Task: estimate the r2SCAN meta-GGA result for TaNb$_2$Au (Cmmm).
Answer: K$_0$ 187 GPa

Task: estimate the r2SCAN+rVV10 result for La3AsN (C2/m).
Answer: K$_0$ 52 GPa

Q: What does r2SCAN meta-GGA give for LaGa2 (P6/mmm)?
A: The K$_0$ is 73 GPa.

Task: estimate the r2SCAN meta-GGA result for Y$_3$Ag$_3$Zn$_8$ (Immm).
Answer: K$_0$ 87 GPa

Q: What does r2SCAN meta-GGA give for AgS$_2$ (Pa$\bar{3}$)?
A: The K$_0$ is 65 GPa.

Q: What does r2SCAN+rVV10 give for Sr$_5$In$_2$P$_6$ (Pbam)?
A: The K$_0$ is 53 GPa.

Task: estimate the r2SCAN meta-GGA result for ScTi$_5$N$_4$ (C2/m).
Answer: K$_0$ 205 GPa

Q: What does r2SCAN meta-GGA give for HfCu$_8$In$_3$ (R3m)?
A: The K$_0$ is 132 GPa.

Task: estimate the r2SCAN meta-GGA result for Cu$_2$TaGe (P4/mmm).
Answer: K$_0$ 177 GPa

Q: What does r2SCAN meta-GGA give for V3Ni2Rh3 (Pmmm)?
A: The K$_0$ is 238 GPa.

Q: What does r2SCAN meta-GGA give for RhSe (R3m)?
A: The K$_0$ is 128 GPa.

Task: estimate the r2SCAN meta-GGA result for Sr$_2$MgPd$_3$Zn$_4$ (P$\bar{4}$m2).
Answer: K$_0$ 67 GPa

Task: estimate the r2SCAN meta-GGA result for BaCa$_6$O(PO$_4$)$_4$ (R$\bar{3}$m).
Answer: K$_0$ 99 GPa

Q: What does r2SCAN meta-GGA give for Y$_6$C$_2$SeS$_3$ (C2/m)?
A: The K$_0$ is 99 GPa.

Task: estimate the r2SCAN meta-GGA result for Fe$_6$CoIr (P4/mmm).
Answer: K$_0$ 210 GPa

Task: estimate the r2SCAN meta-GGA result for CuMgScS3 (P21/m).
Answer: K$_0$ 72 GPa

Q: What does r2SCAN meta-GGA give for Ta$_5$Mo$_4$Au (P4/mmm)?
A: The K$_0$ is 229 GPa.

Task: estimate the r2SCAN meta-GGA result for calcium metagermanate wollastonite.
Answer: K$_0$ 88 GPa
Experimentally, it has a bulk modulus of 82 GPa (wollastonite).

Q: What does r2SCAN meta-GGA give for Ba2Zn2ClF7 (P21/m)?
A: The K$_0$ is 65 GPa.

Task: estimate the r2SCAN meta-GGA result for ZrTiFe2Ir2Al2 (P-4m2).
Answer: K$_0$ 217 GPa

Task: estimate the r2SCAN meta-GGA result for hexagonal Co4ErB (P6/mmm, #191).
Answer: K$_0$ 172 GPa

Q: What does r2SCAN meta-GGA give for Nb14RuPt (Cmmm)?
A: The K$_0$ is 193 GPa.

Task: estimate the r2SCAN+rVV10 result for Rb3NbS4 (Pnma).
Answer: K$_0$ 20 GPa

Task: estimate the r2SCAN+rVV10 result for Na3DyCl6 (P21/c).
Answer: K$_0$ 25 GPa